DFT results

Y₂Ni₂Te [P6̄m2]
functional: LDA
ΔE_f: -0.8 eV atom⁻¹

TbCu2Al3 [P6/mmm]
functional: PET-OMat-S (machine-learned potential)
ΔE_f: -0.4 eV atom⁻¹

Sr₂Au₂NiO₂Se₂ [I4/mmm]
functional: PBEsol
ΔE_f: -1.2 eV atom⁻¹

Ti₂Pt₃ [C2/m]
functional: PBEsol
incompressibility: 225 GPa

Ag₂HgSnS₂Se₂ [Fmm2], biaxially strained by +2.4% in the (001) plane, cell otherwise fixed
functional: r2SCAN
average nearest-neighbor distance ⟨d_NN⟩: 2.545 Å
minimum first-shell distance around Hg: 2.679 Å
maximum first-shell bond length around mercury: 2.712 Å

MoZn₄ [Im3̄m]
functional: MACE-MPA-0 (machine-learned potential)
softest optical mode frequency at q = 0 (negative if unstable): 28.26 cm^-1

HfNbCN [P4/mmm]
functional: PBEsol
C13: 118.5 GPa
C33: 607.6 GPa
C44: 150.2 GPa
ν_VRH: 0.236
polycrystalline longitudinal sound velocity: 7.120 km s⁻¹
aggregate shear-wave velocity V_S: 4.183 km s⁻¹

TaNb₅N₆ [P6̄2m]
functional: LDA
remark: doubtful: it includes the strain energy of another functional's geometry
ΔE_mix vs. P63/mmc NbN and P63/mmc TaN: -2.680 meV/atom